First-principles data

Compound  Case  Functional  WBI of the Si–O bond to the leaving group  IAO atomic charge at the Si centre [e]  Intrinsic atomic orbital (IAO) charge of the departing oxygen [e]
second transition state in the aqueous cleavage of the Si-O bond of Si(OSiH3)3-OSiH3 (a cluster model of SiO2) by HO2⁻ (keeping its O-O bond)  3 further explicit waters, etchant at 1 mol/L, associative path; at this point: Si-O breaks and H transfer  ωB97M-V/SMD//B3LYP-D4  0.17  1.88  -1.01